{"formula": "monoclinic C6H4ClNO", "sg": "P21", "xc": "rVV10", "remark": "doubtful", "direction-averaged hole mass mh (harmonic mean) [m0]": 2.245}
{"formula": "C5FeO5", "sg": "C2/c", "case": "at 2 GPa", "xc": "LDA", "remark": "doubtful", "direction-averaged hole mass mh (harmonic mean) [m0]": 5.670}
{"formula": "trigonal Gd2CN2O2", "sg": "P-3m1", "case": "+0.75% isotropic strain within the (0001) plane", "xc": "MS1", "direction-averaged hole mass mh (harmonic mean) [m0]": 3.623, "largest atomic spin magnetic moment [μB]": 6.822}
{"formula": "monoclinic In2MgSe2Te2", "sg": "C2", "case": "-3.6% isotropic strain within the (001) plane", "xc": "OFR2", "direction-averaged hole mass mh (harmonic mean) [m0]": 0.272}
{"formula": "trigonal SnHf4S9Se", "sg": "P3m1", "xc": "rev-vdW-DF2", "direction-averaged hole mass mh (harmonic mean) [m0]": 0.303}
{"formula": "tetragonal ZnNa2SiTe4", "sg": "I-4", "case": "at p = 2 GPa", "xc": "rev-vdW-DF2+U", "direction-averaged hole mass mh (harmonic mean) [m0]": 0.378}
{"formula": "21H-SiC", "case": "+2% biaxial strain parallel to (0001), zero out-of-plane strain", "xc": "GFN1-xTB (tight binding)", "direction-averaged hole mass mh (harmonic mean) [m0]": 0.868, "experiment": "unstrained SiC (α, P63mc): hole mass = 1 m_e (weighted average)"}
{"formula": "trigonal MoW2Se4Te2", "sg": "P3m1", "case": "-0.75% isotropic strain within the (0001) plane", "xc": "TASK", "direction-averaged hole mass mh (harmonic mean) [m0]": 0.737}
{"formula": "Mg6Te5Se", "sg": "C2/m", "case": "+3.6% shear strain between [001] and [010]", "xc": "r²SCAN", "direction-averaged hole mass mh (harmonic mean) [m0]": 0.356, "strain energy Es [meV/atom]": 3.635, "shear stress [GPa]": 1.277}
{"formula": "tetragonal NaIF", "sg": "I4/mmm", "xc": "SCAN", "direction-averaged hole mass mh (harmonic mean) [m0]": 0.810}
{"formula": "MgB4", "sg": "Pnma", "case": "+2.4% biaxial strain in the (100) plane, other dimensions held", "xc": "r²SCAN", "direction-averaged hole mass mh (harmonic mean) [m0]": 0.287, "strain energy Es [meV/atom]": 13.38, "average in-plane normal stress (+ tensile, − compressive) [GPa]": 9.784}
{"formula": "tetragonal Pb4SSeTe2", "sg": "P4/mmm", "xc": "r²SCAN", "direction-averaged hole mass mh (harmonic mean) [m0]": 0.107}
{"formula": "rhombohedral LuLaO3", "sg": "R-3c", "xc": "r²SCAN", "direction-averaged hole mass mh (harmonic mean) [m0]": 0.971}
{"formula": "monoclinic Al2PbO4", "sg": "P21/m", "xc": "PBEsol", "direction-averaged hole mass mh (harmonic mean) [m0]": 0.678}
{"formula": "triclinic C10H10Br2CdN6O2", "sg": "P-1", "xc": "rVV10", "remark": "doubtful", "direction-averaged hole mass mh (harmonic mean) [m0]": 1.160}
{"formula": "BaLa2MgS5", "sg": "I4/mcm", "case": "+2% uniaxial strain along [110], other dimensions held", "xc": "PBEsol", "direction-averaged hole mass mh (harmonic mean) [m0]": 0.699, "strain energy Es [meV/atom]": 2.925, "σ (uniaxial, tension positive) [GPa]": 2.002}
{"formula": "triclinic C7H8P2O2", "sg": "P-1", "xc": "rVV10", "direction-averaged hole mass mh (harmonic mean) [m0]": 0.769}
{"formula": "Hf2S2SeTe", "sg": "Pm", "xc": "r²SCAN+rVV10", "remark": "doubtful: the gap is so narrow that the bands may be inverted", "direction-averaged hole mass mh (harmonic mean) [m0]": 0.310}
{"formula": "tetragonal Ga2BP2As", "sg": "I-4m2", "xc": "r²SCAN", "direction-averaged hole mass mh (harmonic mean) [m0]": 0.216, "Voigt–Reuss–Hill shear modulus [GPa]": 67.39, "Hill Young's modulus EH [GPa]": 165.1, "elastic constant C11 [GPa]": 195.1, "elastic constant C12 [GPa]": 34.14}
{"formula": "tetragonal PbCdTl2S4", "sg": "I-42m", "xc": "WC", "direction-averaged hole mass mh (harmonic mean) [m0]": 0.563}
{"formula": "monoclinic TiPbAs2O8", "sg": "C2/m", "xc": "MGGAC", "direction-averaged hole mass mh (harmonic mean) [m0]": 1.167}
{"formula": "orthorhombic SnSrO3", "sg": "Imma", "case": "+3.6% strain along the [010] axis, no transverse cell relaxation", "xc": "r²SCAN", "remark": "doubtful", "direction-averaged hole mass mh (harmonic mean) [m0]": 1.699}
{"formula": "rhombohedral Pb2VLiO6", "sg": "R3", "xc": "r²SCAN", "direction-averaged hole mass mh (harmonic mean) [m0]": 1.346}
{"formula": "tetragonal Au2Ba2STeF2", "sg": "P4mm", "xc": "r²SCAN", "direction-averaged hole mass mh (harmonic mean) [m0]": 0.587}
{"formula": "YAl2GaN4", "sg": "Cmmm", "case": "on the lattice of ScAl2GaN4", "xc": "revTPSS", "remark": "doubtful", "direction-averaged hole mass mh (harmonic mean) [m0]": 0.585}
{"formula": "triclinic C4H8N3O4P", "sg": "P1", "case": "at p = 4.5 GPa", "xc": "r²SCAN+D3(BJ)", "remark": "doubtful", "direction-averaged hole mass mh (harmonic mean) [m0]": 3.208}
{"formula": "Na4K2I5Cl", "sg": "C2/m", "case": "+1.2% shear strain between [010] and [001]", "xc": "PBEsol", "direction-averaged hole mass mh (harmonic mean) [m0]": 0.895, "strain energy Es [meV/atom]": 0.116, "shear stress [GPa]": 0.095}
{"formula": "orthorhombic Cd3BeTeS3", "sg": "Amm2", "xc": "SCAN", "direction-averaged hole mass mh (harmonic mean) [m0]": 0.323, "median optical excitation energy [eV]": 5.810}
{"formula": "monoclinic As2SO2", "sg": "C2", "case": "+3% isotropic strain within the (001) plane", "xc": "LDA", "direction-averaged hole mass mh (harmonic mean) [m0]": 1.121}
{"formula": "rhombohedral WIn6O12", "sg": "R-3", "case": "uniaxial [0001] strain of +1.2%", "xc": "PBEsol", "direction-averaged hole mass mh (harmonic mean) [m0]": 8.590, "strain energy Es [meV/atom]": 0.950, "σ (uniaxial, tension positive) [GPa]": 2.244}
{"formula": "triclinic Si6H16O4P2", "sg": "P-1", "xc": "vdW-DF3-opt1", "remark": "doubtful", "direction-averaged hole mass mh (harmonic mean) [m0]": 1.871}
{"formula": "tetragonal In7P5As2", "sg": "I-4m2", "xc": "SCAN+rVV10", "direction-averaged hole mass mh (harmonic mean) [m0]": 0.111}